First-principles data

r2SCAN gives vacancy-compensated Zn-doped wurtzite Al$_{0.67}$Sc$_{0.33}$N (Zn on 12.5% of cation sites, vacancies on 4.17% of N sites) (stress-free, one quasi-random Al26Sc16Zn6N46 cell, single domain) (remark: not checked against measurements) an elastic stiffness constant C$_{11}$ of 263 GPa, an elastic stiffness constant C$_{12}$ of 134 GPa, an elastic stiffness constant C$_{13}$ of 117 GPa, an elastic stiffness constant C$_{33}$ of 182 GPa and an elastic stiffness constant C$_{44}$ of 91 GPa. B2GP-PLYP-D3(BJ)//ωB97X-D3(BJ) predicts that the gas-phase dissociative ionization e⁻ + Y(tBu)Cl2 → Y(tBu)Cl + Cl⁺ + 2 e⁻ (remark: not checked against measurements) has a thermochemical threshold at 0 K of 18.28 eV. transition-state theory on HSE06-D3(BJ)//r2SCAN+rVV10 predicts that the ligand transfer F* + Al(CH3)3 → CH3* + AlF(CH3)2, which hands CH3 to a top Al atom (originally bonded to 5 F) on amorphous form of AlF$_{3}$ (1.39 nm² cell) (remark: r2SCAN+rVV10 missed its lab check on barriers; a higher saddle may lie on the way; one site of one small amorphous model; the products lie above the transition state) has a log10 of the rate of passing over the activation barrier in s⁻¹ per available site, gas reactant at 1 Torr, 350 °C of 4.2, a base-10 logarithm of the forward rate constant in s⁻¹ at 150 °C, with the adsorbed state as the initial state of 11.0, a base-10 logarithm of the forward rate constant in s⁻¹ at 250 °C, with the adsorbed state as the initial state of 11.4 and a base-10 logarithm of the forward rate constant in s⁻¹ at 350 °C, with the adsorbed state as the initial state of 11.6. rev-vdW-DF2 gives an adlayer of CoCp on Co/Si-terminated CoSi(100) (1.56 nm² cell) (remark: not checked against measurements) an average formation energy per adsorbed species at 0.6 per square nanometre, referred to solid cobalt and the gases CH$_{4}$ and H$_{2}$ of 4.27 eV, an average formation energy per adsorbed species at 1.9 per square nanometre, referred to solid cobalt and the gases CH$_{4}$ and H$_{2}$ of 4.29 eV, an average formation energy per adsorbed species at 2.6 per square nanometre, referred to solid cobalt and the gases CH$_{4}$ and H$_{2}$ of 4.30 eV, an average formation energy per adsorbed species at 3.2 per square nanometre, referred to solid cobalt and the gases CH$_{4}$ and H$_{2}$ of 4.69 eV and an average formation energy per adsorbed species at 3.8 per square nanometre, referred to solid cobalt and the gases CH$_{4}$ and H$_{2}$ of 4.95 eV. r2SCAN + spin-orbit coupling + Boltzmann transport gives delta-Pd$_{2}$Al$_{3}$ (remark: the same calculation in r2SCAN missed its lab check) a ρ$_{a}$(673 K), phonon-limited of 13.8 μΩ·cm, a ρ$_{c}$(673 K), phonon-limited of 19.7 μΩ·cm and a phonon-limited electrical resistivity at 673 K, averaged over directions of 15.3 μΩ·cm. ωB97M-V/C-PCM//B3LYP-D4 predicts that the conversion of SiF(NHSiH$_{3}$)$_{3}$ and NH$_{2}$OH to SiF(ONH$_{2}$)(NHSiH$_{3}$)$_{2}$ and SiH$_{3}$(NH$_{2}$) in an aqueous medium (undissociated molecules at 1 mol/L in pure water, no explicit solvent) (remark: checked against only a few measurements) has a Gibbs free energy of reaction at 25 °C of -21.7 kJ mol⁻¹. PBEsol ΔSCF on r2SCAN+rVV10 geometries gives a Zr atom (bonded to 4 N) of gaseous tetrakis(dimethylamido)zirconium (Zr(NMe2)4) (isolated molecule) (remark: its lab check passed, but lacked some of these elements; less sure for a transition metal in a compound) a Zr 3d5/2 CLS relative to Zr coordinated to 4 Cl in an isolated ZrCl$_{4}$ molecule of -4.02 eV. PW6B95-D3(BJ)//ωB97X-D3(BJ) gives the complex of Al(CH$_{3}$)$_{2}$I with Al(CH$_{3}$)I$_{2}$ formed when Al(CH$_{3}$)$_{3}$ and AlI$_{3}$ exchange ligands in the gas phase (singlet) (remark: not checked against measurements) an enthalpy at 298 K with respect to the infinitely separated reactants of -146.3 kJ mol⁻¹. PBE0-D3(BJ) gives gaseous [CuBr]2 a d_Cu-Br (central atom-ligand bond) of 2.352 angstrom, a q$_{IAO}$ of the central Cu of 0.56 e, a central-atom Cu charge from Bader charge analysis of 0.50 e and a M–M distance, where M is the central atom of 2.370 angstrom. r2SCAN+rVV10 predicts that wurtzite GaN with Nd on 4.17% of the cation sites (stress-free, one quasi-random Ga46Nd2N48 cell) (remark: not checked against measurements) has a thickness-mode electromechanical coupling coefficient kt² of 1.9 %. ωB97X-D3(BJ) predicts that gaseous TaCl4 (name: tantalum tetrachloride) has a centre-to-ligand Ta–Cl distance of 2.276 angstrom, a smallest chlorine–tantalum–chlorine angle of 103 ° and a largest ∠Cl–Ta–Cl of 123 °. r2SCAN+rVV10//rev-vdW-DF2 gives Si$_{2}$Cl$_{6}$* on Ni/Si-terminated NiSi(111) (remark: the same calculation in rev-vdW-DF2 missed its lab check) an E$_{ads}$ (negative if bound) of -0.58 eV and a formation energy (gas-phase references: HCl, SiH$_{4}$, H$_{2}$) of -5.50 eV. r2SCAN ΔSCF on r2SCAN+rVV10 geometries gives a C atom (bonded to 3 H and C) of intact adsorbed acetic acid on clean Al(111) (coverage 0.91 per nm²) (remark: its lab check passed, but had no case like this) a binding energy of the C 1s photoemission line (zero at the Fermi level, calibrated using one measured line) of 285.11 eV. HSE06 predicts that In_Sn in free-standing monolayer 1T-SnSe$_{2}$ (remark: one charge is never the lowest in HSE06 (negative U); such values missed their lab check) has a donor level (0/+) above E$_{v}$ of 0.81 eV, a donor level (0/+) below E$_{c}$ of 0.71 eV, a charge-state transition energy E(+1/0) on the absolute vacuum scale of -5.77 eV, an acceptor level (-/0) above E$_{v}$ of 0.47 eV, an acceptor level (-/0) below E$_{c}$ of 1.06 eV and a charge-state transition energy E(0/-1) on the absolute vacuum scale of -6.11 eV. LAK on r2SCAN geometries predicts that an H atom (neighbours Zn at 1.63 Å (which has 3 O), Zn at 1.67 Å (3 O); nearest O at 2.41 and 2.85 Å) at an O vacancy holding one H (charge -1; as H on metal; the missing O was bonded to 1 Ga and 2 Zn; nearest metals Zn at 1.6 Å, Zn at 1.7 Å, Zn at 2.1 Å, Zn at 2.2 Å and Zn at 3.3 Å) in amorphous 1:1:4 indium-gallium-zinc oxide (remark: such values missed their lab check, which had only other elements; a learned potential made the glass; it may ionize in a larger cell; metals trap two of the electrons, and in HSE06 such forms are almost never as stable as charge +1; includes a lasting rearrangement of the glass) has a ²H quadrupole coupling constant C_Q of 0.081 MHz and an electric field gradient asymmetry parameter of 0.20. r2SCAN-D4//ωB97X-D3(BJ) gives the gas-phase dissociative electron attachment e⁻ + MoMeCl3 → MoMeCl2⁻ + Cl (remark: not checked against measurements) a thermochemical threshold at 0 K of 1.97 eV. PBEsol on r2SCAN geometries predicts that interstitial Sn in amorphous Ta$_{36}$Si$_{14}$N$_{50}$ (relaxed from the largest voids, mean over sites) (remark: the same calculation in r2SCAN missed its lab check; a learned potential made the glass; other atoms move most in some hops; the glass settled further at some sites; single hops understate the barrier to diffusion) has a lowest single-hop migration barrier of 2.34 eV and a transition-state solution energy for the easiest hop, relative to bulk tin of 3.68 eV. BEEF-vdW + harmonic transition-state theory on rescaled rev-vdW-DF2 geometries and vibrations gives diffusion of subsurface Cl toward the Al-terminated RuAl(100) surface (1.4 Cl atoms/nm², from its most stable site up to 2.15 Å deep to that on the surface) (remark: not checked against measurements; a host atom moved far off its site; a lower route may have been missed; the saddle leads to a state with a displaced host atom) a log₁₀(k/s⁻¹) at 200 °C of 5.2, a log₁₀(k/s⁻¹) at 300 °C of 6.5 and a log₁₀(k/s⁻¹) at 400 °C of 7.4. HSE06 predicts that Os$_{\mathrm{Si}}$ in α-quartz SiO$_{2}$ (charge +1, spin 1/2, about C2 symmetry) has a total spin population on the O atoms of 0.35 electrons, a total spin population on the Os atoms of 0.63 electrons and a total spin population on the Si atoms of 0.02 electrons. ωB97M-V without VV10//ωB97X-D3(BJ) gives gaseous CuCl(py) (name: chloro(pyridine)copper) (remark: not checked against measurements) a rotationally averaged electronic polarisability in the static limit of 15.4 Å^3. HSE06 on r2SCAN geometries gives an O atom (bonded to 4 Zn at 1.95 to 2.03 Å) in amorphous In-Zn oxide (In:Zn = 1:5) (defect-free, quenched sample 1) (remark: such values missed their lab check; a learned potential made the glass) a ¹⁷O QCC (C_Q) of -2.20 MHz. r2SCAN-D4//ωB97X-D3(BJ) gives the reaction GaCl$_{3}$(C$_{2}$H$_{4}$)(g) → GaCl$_{3}$(g) + C$_{2}$H$_{4}$(g) (remark: not checked against measurements) a BDE(0 K) of 0.48 eV. HSE06 gives O vacancy near the amorphous HfO$_{2}$/amorphous In$_{2}$O$_{3}$ interface (0.5 Å into the amorphous In2O3 from interface 2, at a site bonded to 1 Hf + 2 In) (remark: one site in one model; this method missed its lab check) an isotropic hyperfine coupling constant A$_{iso}$ of the 115In nucleus with the most spin density, charge state +1 of 7084.9 MHz. rev-vdW-DF2 gives the reaction SiN(CH3)2* → N(CH3)2* + Si* on Si-terminated TiSi(210) (axes b < c < a) a length of the breaking N-Si bond in the transition state of 2.71 angstrom, a magnitude of the TS imaginary frequency with the slab atoms held fixed of 145 1/cm, a net Bader charge of the adsorbate at the transition state of -0.67 e and a zero-point vibrational energy correction to the forward reaction barrier of -0.06 eV. one-shot HSE06 on r2SCAN+rVV10 orbitals and geometries predicts that a freestanding HfO$_{2}$ membrane with (100) faces and 8 cation layers, derived from the polar oIII polymorph (Pca2_1) (polar axis c, in-plane lattice relaxed, with areas as cut, bare) (remark: not checked against measurements) has a specific surface energy (mean of both faces) of 1.4 J/m², a ΔE$_{tot}$ w.r.t. the bulk P21/c phase of 340.6 meV per cation and an energy of the parent bulk crystal relative to the bulk monoclinic (P21/c) phase of 71.9 meV per cation. r2SCAN+rVV10 gives a freestanding ZrO$_{2}$ membrane with (111) faces and 5 cation layers, derived from the polar oIII polymorph (Pca2_1) (polar axis c, with 3 HCl taken up on each face per 46 Å² cell) (remark: not checked against measurements; it may have no barrier to the lower form; only metastable) an average Bader charge on the cations of cation plane 1, counting from the surface with positive polarization charge of 2.64 e, an average Bader charge on the cations of cation plane 2, counting from the surface with positive polarization charge of 2.68 e, an average Bader charge on the cations of cation plane 3, counting from the surface with positive polarization charge of 2.68 e, an average Bader charge on the cations of cation plane 4, counting from the surface with positive polarization charge of 2.68 e and an average Bader charge on the cations of cation plane 5, counting from the surface with positive polarization charge of 2.65 e. optB88-vdW//rev-vdW-DF2 predicts that SiHN(CH3)2 adsorbed on Mo(111) (remark: the same calculation in rev-vdW-DF2 missed its lab check) has an E$_{f}$ (vs. CH$_{4}$(g), NH$_{3}$(g), SiH$_{4}$(g), H$_{2}$(g)) of -1.15 eV. r2SCAN predicts that interstitial Ru in amorphous Al$_{3}$O$_{3}$N (Fermi level at mid-gap) (remark: not checked against measurements; a learned potential made the glass) has an equilibrium charge state of 1 e. scalar-relativistic PBE0 predicts that a pair of neutral Si and Mo atoms in vacuum (lowest electronic state found, relative to the separate atoms) (remark: not checked against measurements) has an E$_{int}$ at R = 0.5 Å of 1128.2 eV, an E$_{int}$ at R = 0.6 Å of 637.7 eV, an E$_{int}$ at R = 0.7 Å of 391.7 eV, an E$_{int}$ at R = 0.8 Å of 251.6 eV, an E$_{int}$ at R = 0.9 Å of 162.9 eV and an E$_{int}$ at R = 1 Å of 104.5 eV. r2SCAN+rVV10 on rescaled r2SCAN geometries predicts that S trapped at a vacancy of Ru in RuSi (space group #221) (S next to 6 Si and 2 Ru, including the vacancy's formation, S taken from S2 gas, removed Ru referred to the pure element) (remark: not checked against measurements) has an energy of solution ΔE$_{sol}$ (ZPE not included) of 4.41 eV and a solution energy including r2SCAN zero-point energy of 4.44 eV. ωB97M(2)//PBE0-D3(BJ) predicts that the gas-phase reaction HfHCl3 → HfCl3 + H (remark: not checked against measurements) has a DH_298 (bond dissociation enthalpy) of 316.8 kJ mol⁻¹. harmonic transition-state theory on RPBE//rev-vdW-DF2 predicts that the reaction Hacac* → acac* + H* on Ir(211) (Hacac: acetylacetone (enol), acac: acetylacetonate) has a log10(k$_{f}$/s⁻¹) at 200 °C of 6.7, a log10(k$_{f}$/s⁻¹) at 300 °C of 7.9, a log10(k$_{f}$/s⁻¹) at 400 °C of 8.7, a base-10 logarithm of the per-site reverse rate constant in s⁻¹ at 300 °C and unit coverages of 0.5 and a log10 of the reaction probability per gas-surface collision at 300 °C of -4.5.